(110)-oriented tetragonal AuAgIn surface (space group I4mm), 9.0 Å film
functional: HSE06
calculated bandgap energy: 0.00 eV